Formula & Symmetry & System & Theory & Remark & Result & experimental value \\
\hline
TaVSi$_{4}$ & Amm2 & - & GGA-PBEsol & - & density 6.877 g/cm³; mean distance to the nearest neighbour 2.488 Å; lattice constant a 3.551 Å; lattice constant b 3.477 Å; lattice constant c 13.46 Å; mean distance from the V site to its 10 nearest neighbours 2.582 Å & - \\
SnIn$_{5}$AgCu & P4mm & under an applied pressure of 1 GPa & r²SCAN & doubtful & density of states within about 0.2 eV of the Fermi level 0.331 states/eV per atom & - \\
Fe$_{10}$YGe$_{2}$ & Immm & - & GGA-PBE & - & net magnetic moment 1.62 μB/atom & - \\
Co$_{3}$MgO$_{4}$ & P3m1 & - & GGA-PBEsol & - & density 4.898 g/cm³; mean distance to the nearest neighbour 1.929 Å; lattice constant a 3.176 Å; lattice constant c 10.29 Å; mean distance from the Co site to its 4 nearest neighbours 1.938 Å & - \\
NbScSr$_{4}$O$_{8}$ & C2/m & uniaxially strained by +1% along [010] & GGA-PBE & - & longest distance from Sr to its first shell of neighbours 3.021 Å; mean transverse strain -0.211 % & - \\
zirconium silicate & Cmmm & - & GGA-PBEsol & - & static dielectric constant 27.9 & ZrSiO4 (phase not stated): static permittivity 12.5 (approximate value) \\
InAgPCl & P$\bar{6}$m2 & - & GGA-PBE & - & volume 26.5 Å³/atom & - \\
AsGa2N3 & Imm2 & on the lattice of InGa2N3 & GGA-PBEsol & - & mean distance to the nearest neighbour 1.967 Å; mean distance from the As site to its 4 nearest neighbours 2.166 Å & - \\
Hf3NbSe8 & - & sheet & GGA-PBE & - & work function 5.23 eV & - \\
CuVCl$_{2}$F & C2/m & under an applied pressure of 6 GPa & r²SCAN & - & net magnetic moment 0.00 μB/atom & - \\
Sn$_{2}$K$_{2}$CS & P3m1 & sheared by +6.75% between the [1$\bar{1}$00] and [0001] axes & GGA-PBEsol & - & density of states within about 0.2 eV of the Fermi level 0.724 states/eV per atom & - \\
Al$_{8}$PtCo$_{2}$Fe & P4/mmm & under an applied pressure of 4 GPa & EAM (force field) & - & volume 16.3 Å³/atom & - \\
Janus SnSSe & P3m1 & -0.5% (0001) biaxial strain & PBE+D3(BJ) & - & strain normal to the (0001) plane 0.490 % & - \\
MgCdTe2 & P3m1 & at 4 GPa & GGA-PBEsol & - & calculated band gap 1.56 eV & - \\
PbLi$_{2}$GeS$_{4}$ & I$\bar{4}$ & -1% (001) biaxial strain & PBE+D3(BJ) & - & mean electron effective mass 0.89 m_e & - \\
Sn3GeSi2N8 & Pm & -2.25% biaxial strain in the (001) plane & PET-OMAD-S (machine-learned potential) & - & energy relative to the unstrained cell 10.50 meV/atom; mean in-plane stress, positive in tension -5.663 GPa & - \\
VSeTe & - & 2D sheet & HSEsol & doubtful & electron affinity 4.68 eV & - \\
Nb$_{2}$Ta$_{8}$B$_{5}$ & C2/m & - & GGA-PBEsol & - & density 13.09 g/cm³; mean distance to the nearest neighbour 2.235 Å; lattice constant a 19.19 Å; lattice constant b 3.147 Å; lattice constant c 7.377 Å; β of the conventional cell 106.0 ° & - \\
SnAg$_{3}$ & Pm$\bar{3}$m & cell parameters taken from Pt$_{3}$Sn & GGA-PBE & - & bulk modulus 170 GPa & - \\
GdNi & Cmcm & -3.6% uniaxial strain along [001], other dimensions held & MACE-MPA-0 (machine-learned potential) & - & energy relative to the unstrained cell 8.468 meV/atom; uniaxial stress, positive in tension -3.716 GPa & - \\
RuVS$_{4}$ & P2$_{1}$/c & under an applied pressure of 5 GPa & WC & - & calculated band gap 0.00 eV & - \\
SiWO$_{5}$ & Pm & +1.5% (001) biaxial strain & GLLB-SC & - & calculated smallest direct gap 4.117 eV & - \\
LaYCr2O6 & R3 & at 2.5 GPa & GGA-PBE & - & lattice constant a 5.481 Å; lattice constant c 13.18 Å; density 6.217 g/cm³; mean distance to the nearest neighbour 2.039 Å; shortest distance from Y to its first shell of neighbours 2.255 Å; longest distance from Y to its first shell of neighbours 2.462 Å & - \\
PVO$_{3}$ & P4mm & under an applied pressure of 5 GPa & GGA-PBEsol & doubtful & lattice constant c 3.986 Å & - \\
PbCd5Se6 & P3m1 & +1.2% biaxial strain in the (0001) plane & GGA-PBE & - & calculated smallest direct gap 0.868 eV & - \\
PtHfSi & F$\bar{4}$3m & - & GGA-PBE & - & bulk modulus 163 GPa & - \\
AlGaO$_{3}$ & R32 & - & SevenNet-0+D3(BJ) (machine-learned potential) & - & volume 9.2 Å³/atom & - \\
HfSeTe & - & 2D sheet & HSE & doubtful & electron affinity 4.65 eV & - \\
Nb2CSi & R-3m & - & PET-OMat-S (machine-learned potential) & - & elastic constant C44 26.31 GPa; Poisson's ratio (Hill average) 0.404; longitudinal speed of sound in a polycrystal 5.912 km/s; transverse speed of sound in a polycrystal 2.369 km/s; elastic Debye temperature 328.3 K & - \\
Sc$_{2}$YN$_{3}$ & Immm & under an applied pressure of 6 GPa & GGA-PBE & - & lattice constant a 3.250 Å; lattice constant b 4.627 Å; lattice constant c 9.773 Å; density 4.991 g/cm³; mean distance to the nearest neighbour 2.257 Å & - \\
Al$_{2}$TeSe & - & 2D sheet & LDA & doubtful & electron affinity 3.90 eV & - \\
In$_{5}$P$_{2}$As$_{3}$ & Imm2 & -0.75% (010) biaxial strain & r²SCAN & - & volume 27.1 Å³/atom & - \\